Computed values

The band of the rock of CH3 bonded to C (mixed with the C-C stretch of CH3 bonded to C; the 3rd highest in wavenumber of 5 such; 5 modes per cell) at the reacting site after the step Si-H* + Mo(NtBu)2(NMe2)2 → Si-Mo(NtBu)2(NMe2)* + HNMe2 on H-passivated Si(100)-2×1 surface made up of H–Si–Si–H dimers (1.2 nm² supercell) was studied in r2SCAN+rVV10 (remark: the product may have lower forms), where its ω$_{harm}$ (intensity-weighted mean) equals 933 cm⁻¹ and its harmonic wavenumber ν̃ of the deuterated analogue (D instead of H) equals 734 cm⁻¹.
Within PBEsol, atomic carbon adsorbed on the (110) surface of NiAl (nickel monoaluminide) (Pm$\bar{3}$m, #221) (ideal unreconstructed (5 4 $\bar{1}$) vicinal, 10.5 Å terraces, steps running along [1$\bar{1}$1], C decorating the step at a linear density of 1/9.9 Å⁻¹ and bonded to 1 Ni and 1 Al at the step edge plus 1 Ni and 1 Al of the terrace) is found to have a height relative to the unrelaxed step edge of 0.43 angstrom, a lateral offset from the unrelaxed step edge toward the lower terrace of -1.22 angstrom and a d$_{min}$(C-Ni) of 1.79 angstrom.
WF6 adsorbed on fluorinated bixbyite Y2O3(111), with 9.3 F per nm² (coverage 0.52 per nm², intact) was studied in rev-vdW-DF2//r2SCAN+rVV10 (remark: not checked against measurements; one of several forms of this termination), where its adsorption energy E$_{ads}$ (negative = exothermic) equals -1.83 eV.
Within rev-vdW-DF2, an ordered monolayer of the carboxylic acid C8H8O2 (R-COOH → RCOO* + ½ H2, R = benzyl) on bare W(110) substrate (remark: not checked against measurements; a small difference, which magnifies errors; at one density or more, a carboxylate has bent over, and binds through its carbon too) is found to have a ΔE$_{rxn}$ per additional molecule for a coverage change from 4.04 to 4.72 nm⁻² (exothermic if negative) of -2.9 eV.
Within LAK with a full core hole on r2SCAN geometries, an O atom (neighbours Ga at 1.87 Å (which has 4 O), Ga at 1.94 Å (5 O), Ga at 1.96 Å (5 O)) in In-Ga-O in the amorphous phase (In:Ga at. ratio 1:5) (defect-free, melt-quenched sample 7, broadened by 1 eV, energy scale aligned to the experimental peak of ZnO) (remark: such values missed their lab check; a learned potential made the glass) is found to have an O K-edge absorption threshold (taken at a cross-section of 0.25 Mb) of 532.50 eV, a centroid energy of the O K-edge absorption spectrum between 528 and 548 eV of 538.66 eV, an O K-edge XANES peak energy (peak 1 of 3) of 534.9 eV, an energy of the 2nd of 3 peaks in the O K-edge XANES of 540.7 eV and an oxygen K-edge NEXAFS peak position (3rd peak out of 3) of 543.1 eV.
Y on Zr's site in monoclinic ZrO2 (P21/c) (net spin 1 μB at charge 0 and 0 μB at charge -1) was studied in DD-r2SCAN (remark: the same atoms are lower as another defect; from an extrapolated curve; such values missed their lab check), where its lattice relaxation energy in charge state 0, starting from the relaxed structure of charge state -1 equals 1.20 eV and its Huang–Rhys factor S for relaxation in charge state 0 from the geometry of charge state -1 equals 32.
Li on Ga's site next to a vacancy of O in β-Ga2O3 (C2/m) (on the Ga site with 4 O neighbours at a mean 1.84 Å and the O site with 3 Ga neighbours at a mean 1.91 Å, net spin 2 μB at charge +2 and 1 μB at charge +1) was studied in r²SCAN (remark: one charge would lose its carrier to a band; the host also self-traps holes; such energies were too low in their lab check), where its vertical excitation energy from the VBM to the defect level, initial charge state +2 equals 0.74 eV.
the elementary step Si$_2$H$_6$* → SiH$_3$SiH$_2$* + H* on NiSi(111) (Ni/Si termination, Cl precoverage 6.9 nm⁻²) (1.16 nm² surface supercell) was studied in RPBE//rev-vdW-DF2 (remark: the layer rearranges into a higher form than its reference, and a lower one may exist; the surface itself rearranges), where its E$_a$,rev (from separately adsorbed products) equals 0.41 eV.
MoO$_2$Cl$_2$ on p(2×2)-O/Pt(111), 0.25 ML O in fcc hollows (adsorbed without dissociation, 0.94/nm²) was studied in r2SCAN+rVV10 (remark: not checked against measurements; the program warned about an electronic state; a bond of the surface opens), where its adsorption energy E$_{ads}$ (negative = exothermic) equals -2.07 eV.
a Si dangling bond (backed by three C) near the interface of nitrided SiO2 on the polar faces of 4H-SiC (0.7 Å into the 4H-SiC from interface 1, the Si face, (0001), of 4H-SiC against nitrided SiO2, total charge 0, reaction: Si-F + H2O → Si-OH + HF) was studied in RPBE (remark: one path at one site in one model; an end point may not be fully relaxed; the path dips below its start; not checked against measurements), where its E$_{TS}$ − E$_{IS}$ equals 1.24 eV and its reaction energy equals -0.54 eV.
An O atom (bonded to 1 Ga and 2 Zn; 3.24 Å from the defect) at an O vacancy holding one H (charge -1; as H on metal; the missing O was bonded to 4 Zn; nearest metals Zn at 1.6 Å, Zn at 1.7 Å, Zn at 1.7 Å, Zn at 2.2 Å and Zn at 3.5 Å) in amorphous Ga-Zn oxide (Ga:Zn = 1:5) was studied in r²SCAN (remark: not checked against measurements; a learned potential made the glass; metals trap two of the electrons, and in HSE06 such forms are almost never as stable as charge +1; without the cell's charged background, about 0.2 eV higher per unit of positive charge; with the core hole its sign may differ), where its initial-state O 1s core-level binding energy shift relative to the O average in the defect-free film equals -0.34 eV and its initial-state O 1s core-level shift (CLS) from the same atom's binding energy in the pristine structure equals -0.17 eV.
an unsupported 8-cation-layer Hf$_{0.5}$Zr$_{0.5}$O$_2$ (110) slab cleaved from the monoclinic P21/c phase (Hf and Zr ordered on alternate planes, 1 peroxide-forming O added to each side of the 38 Å² slab cell) was studied in r2SCAN+rVV10 (remark: not checked against measurements), where its mean cation q$_{Bader}$ (cation layer 7 from the higher-E$_{vac}$ face) equals 2.66 e and its mean cation q$_{Bader}$ (cation layer 8 from the higher-E$_{vac}$ face) equals 2.61 e.
Within r²SCAN, an extra Ni atom in porous organosilicate glass (SiCOH) with two methyl groups to three Si (charge 0, mean over cells' lowest sites) (remark: the glass is a bond-switching model) is found to have a net Bader charge of Ni of 0.09 e and a total magnetic moment of 0.0 μ_B.
Within ωB97M-V//ωB97X-D3(BJ), the gas-phase ion-pair formation e⁻ + As(NMe2)3 → As(NMe2)2⁻ + NMe2⁺ (rearranged) + e⁻ (remark: not checked against measurements) is found to have a 0 K thermochemical limit for the reaction of 7.33 eV.
Within r2SCAN on r2SCAN+rVV10 geometries, a surface Hf atom (bonded to 5 F and 3 O; 2.1 Å below the adsorbate-free surface's top heavy atom; one of 2 alike) beside intact adsorbed TiCl4 on HfO$_2$($\bar{1}$11) (monoclinic, fluorinated, F coverage 18.3 nm⁻²) (areal coverage of 0.76 per square nanometer) (remark: the surface is metastable, as it has a lower form; partly dissociated, with a bond stretched by over 18%; a bond of the surface opens) is found to have a ground-state q$_{Bader}$(Hf) of 2.71 e, a Bader atomic charge q(Hf) in the core-hole final state, hole charge counted of 2.91 e and a spread of the Hf 4f7/2 initial-state shifts across like atoms (highest minus lowest) of 0.28 eV.
Within r2SCAN-D4//ωB97X-D3(BJ), the gas-phase ion-pair formation e⁻ + SnCl(NMe2)2 → SnCl(NMe2)⁻ + NMe2⁺ (rearranged) + e⁻ (remark: not checked against measurements) is found to have a 0 K thermochemical limit for the reaction of 5.83 eV.
Within r2SCAN ΔSCF on HSE06 geometries, an O atom (bonded to 1 H at 1.01 Å, 1 Zn at 1.99 Å and 2 Hf at 2.13 to 2.66 Å; bonded to the added H; 0.4 Å into the amorphous HfO2 from the interface) at a Zn vacancy with added H (charge -1; 1.4 Å into the amorphous InGaZn4O7 from the interface) in a stack of a-HfO$_2$/a-InGaZn$_4$O$_7$ stack (remark: atoms' shifts narrowly missed their lab check; one small model of the interface; includes a wider rearrangement of the stack; the passivant doesn't stay bonded at the defect) is found to have an O 1s CLS vs. the same atom with the defect absent of 1.35 eV.
Within HSE06 (partly with r2SCAN force constants) + T-matrix and Boltzmann transport, Ta in an interstitial position (Ta$_\text{i}$) in GaAs (gallium arsenide) (1 × 10^20 defects per cm^3, each with charge +2 and 3 unpaired electrons, no phonon scattering by free carriers) (remark: the same calculation in r2SCAN missed its lab check on dopants that give free carriers; the defect's scattering is probably a little low; leaves out scattering by the defect's spin or reorientation) is found to have a k$_L$ (T = 300 K, boundary scattering length 20 nm) of 5.13 W/(m K), a k$_L$ (T = 300 K, boundary scattering length 100 nm) of 9.49 W/(m K) and a k$_L$ (T = 300 K, boundary scattering length 1000 nm) of 15.6 W/(m K).
A Ga atom (bonded to 4 O; 3.73 Å from the defect) at an O vacancy (charge +2; the missing O was bonded to 2 In and 2 Zn; nearest metals Zn at 2.2 Å, In at 2.5 Å, Zn at 2.6 Å, In at 2.7 Å and Zn at 3.6 Å) in In-Ga-Zn oxide (amorphous, 3:1:1 metal atomic ratio) was studied in HSE06 on r2SCAN geometries (remark: such values missed their lab check; a learned potential made the glass), where its ⁷¹Ga quadrupole coupling constant (C_Q) equals 12.1 MHz.
A pair made of Ca substituting for Al and F substituting for O (CaAl–FO) in alpha-aluminum oxide (charge -1, spin 1/2, about C1 symmetry, nucleus: F with 1 Al at 1.72 Å and 1 Ca at 2.09 Å, part of the defect, 2.66 Å from the atom with the most spin) was studied in DD-PBE0 on HSE06 geometries (remark: this charge is never the stable one), where its ¹⁹F isotropic hyperfine interaction A$_{iso}$ equals 984 MHz, its axial component b of the fluorine-19 hyperfine interaction (A∥ = a$_{iso}$ + 2b) equals 124 MHz and its atomic spin population (Voronoi partitioning) equals 0.136 electrons.
Within r²SCAN, an O vacancy with one H 2.5 Å away (charge 0; as H on metal; the missing O was bonded to 1 Ga and 2 Zn; the metals nearest to the vacant site are Ga at 1.7 Å, Zn at 1.8 Å, Zn at 2.2 Å, Ga at 3.5 Å and Zn at 3.6 Å) in low-density a-InGaZnO$_4$ (ρ = 5.24 g/cm³) (remark: not checked against measurements; a learned potential made the glass; this form is never the stable one in HSE06) is found to have a standard deviation σ of the entire In, Ga and H hyperfine pattern in ESR of 41.6 mT, a square root of the second central moment of the full EPR spectrum due to In, Ga and H hyperfine interactions without the nucleus contributing most of 6.6 mT and a spin participation ratio (as a fraction of a cell of about 170 atoms) of 0.046.
Within PBEsol (partly with r2SCAN force constants) + T-matrix, Te substituting for C (TeC) in beta-silicon carbide (q = +1, 1 unpaired spin) (remark: not checked against measurements; the defect's scattering is probably a little low; a charged defect's resonance can depend on the cell's size; leaves out scattering by the defect's spin or reorientation) is found to have a lowest resonant phonon-scattering frequency, sharp or broad, from the scattering phase shifts of 3.8 THz.
Within r2SCAN molecular dynamics, one impact of a neutral 50 eV Ar atom on β-Si$_3$N$_4$(0001) with F and NH coverages of 6.0 and 6.0 nm⁻² (θ = 0° from the surface normal, impact parameter b = 0.15 Å (H, height 0.7 Å) and 0.52 Å (N, depth 0.2 Å), T$_{slab}$ = 0 K, depth = 0 at the topmost host atom, negative above) (remark: one trajectory, not a mean) is found to have a projectile nearest-neighbour distance after 0.8 fs of 2.96 angstrom, a projectile nearest-neighbour distance after 5 fs of 2.31 angstrom, a projectile nearest-neighbour distance after 9.2 fs of 1.68 angstrom, a projectile nearest-neighbour distance after 13.5 fs of 1.26 angstrom, a projectile nearest-neighbour distance after 16.7 fs of 1.45 angstrom and a projectile nearest-neighbour distance after 18.3 fs of 1.65 angstrom.
Bi substituting for Si (BiSi) in sinoite (disilicon dinitride oxide) (ground-state structure at each charge state q) was studied in r²SCAN (remark: a doubtful state; not checked against measurements), where its relaxation volume of the defect with charge -1, electron chemical potential at the VBM equals 19.6 Å^3, its ΔV$_{rel}$ (q = -1, E$_F$ = E$_C$) equals 9.0 Å^3, its formation energy shift per percent of tensile biaxial (001) strain, q = -1, at E$_F$ = E$_V$ equals -332 meV/% and its dE_f/dε (uniaxial stress ∥ [100], tensile ε > 0, q = -1, E$_F$ = E$_{VBM}$) equals -209 meV/%.
Within LAK on r2SCAN geometries, an O atom (bonded to 1 In, 1 Ga and 1 Zn; 3.24 Å from the defect) at an O vacancy (charge 0; the missing O was bonded to 1 Ga and 3 Zn; nearest metals Ga at 1.6 Å, Zn at 1.7 Å, Zn at 1.9 Å, Zn at 2.4 Å and Zn at 3.4 Å) in amorphous In-Ga-Zn oxide (In:Ga:Zn = 2:1:3) (remark: such values missed their lab check; a learned potential made the glass) is found to have a ¹⁷O quadrupole coupling constant (C_Q) of 5.32 MHz.
A substitutional Au atom (AuC) in cubic diamond (carbon) (charge 0, spin 3/2, about Td symmetry, nucleus: C with 4 C at 1.52 to 1.55 Å, 3.94 Å from the atom with the most spin, mean of 12 alike) was studied in HSE06, where its ¹³C hyperfine A-tensor eigenvalue closest to zero equals 10.3 MHz, its intermediate-magnitude principal value of the ¹³C hyperfine tensor equals 10.3 MHz, its largest-magnitude principal value of the ¹³C hyperfine tensor equals 14.5 MHz and its core-polarization correction to the ¹³C Fermi-contact hyperfine coupling equals -1.15 MHz.
Within rev-vdW-DF2, the reaction SiH$_3$Cl* → SiH$_3$* + Cl* on Si-terminated Mo$_3$Si(110) precovered with 3.7 PF$_3$ per nm² (1.35 nm² surface supercell) (remark: this method missed its lab check on clean surfaces' barriers; the layer rearranges into a higher form than its reference, and a lower one may exist) is found to have an E$_{TS}$ − E$_{IS}$, with the adsorbed reactant as initial state of 0.40 eV, an E$_a$,rev (from separately adsorbed products) of 0.43 eV, an E$_{TS}$ relative to the gas-phase reactant of -0.50 eV and a difference in gas-referenced transition-state energy between the covered and clean surfaces (covered − clean) of 0.86 eV.
Within HSE06, a Si dangling bond (backed by three Si) with added Br near the interface of SiO2 on Si0.75Ge0.25(001) strained to Si (0.8 Å into the Si0.75Ge0.25 from interface 2) (remark: one site in one model) is found to have an integrated spin density in charge state 0 of 0.00 μ_B, a distance from the Br atom to its nearest bonded neighbor, Si, in the 0 charge state of 2.208 angstrom and an IAO charge of the Br atom, charge state 0 of -0.15 e.
Within HSE06 ΔSCF on r2SCAN geometries, a pair made of Cl substituting for S and H in an interstitial position (Cl$_\text{S}$–H$_\text{i}$) in zinc-blende ZnS (charge 0, atom: Zn with 1 H at 1.70 Å, 3 S at 2.33 to 2.48 Å and 1 Cl at 2.79 Å, 1.7 Å from the defect) (remark: such values missed their lab check, which had only other elements) is found to have a Zn 2p core-level shift relative to the perfect crystal of -0.11 eV.
An O atom (of a hydroxyl; neighbours Ga at 1.93 Å (which has 5 O), Zn at 2.02 Å (5 O), Zn at 2.14 Å (4 O); H at 0.983 Å; 0.98 Å from the defect) at interstitial H (charge +1; as a hydroxyl; nearest metals Zn at 2.3 Å, Ga at 2.6 Å, Ga at 2.6 Å, Zn at 2.6 Å and Zn at 2.7 Å) in Ga-Zn-O in the amorphous phase (Ga:Zn at. ratio 1:1) was studied in HSE06 ΔSCF on r2SCAN geometries (remark: a learned potential made the glass; without the cell's charged background, about 0.2 eV higher per unit of positive charge), where its O 1s core-level binding energy shift relative to the O average in the defect-free film equals 1.16 eV.
V_Ga near the HfO$_2$/GaN(0001) interface (3.5 Å into GaN from interface 1, Ga-polarity (0001) face of GaN touching HfO$_2$, 4 bonds to N) was studied in TASK (remark: one site in one model; one charge is only metastable; the defect moves or rebonds away from this site; includes a wider rearrangement of the stack; not converged with the cell's size; an unsure charge correction; the same calculation in HSE06 missed its lab check), where its (+4/+3) charge transition level above the VBM of GaN equals -0.19 eV.
Within r2SCAN with half a core hole, an O atom (neighbours In at 2.12 Å (which has 6 O), In at 2.15 Å (6 O), In at 2.15 Å (6 O), In at 2.49 Å (6 O)) in amorphous In-Ga-Zn oxide (In:Ga:Zn = 10:1:1) (defect-free, quenched sample 6, 1 eV broadening, energy scale calibrated to ZnO's measured peak) (remark: such values missed their lab check; a learned potential made the glass) is found to have an O K-edge absorption threshold (taken at a cross-section of 0.25 Mb) of 530.99 eV, a centroid energy of the O K-edge absorption spectrum between 528 and 548 eV of 538.28 eV, an O K-edge XANES peak energy (peak 1 of 2) of 532.8 eV and an energy of the 2nd of 2 peaks in the O K-edge XANES of 538.4 eV.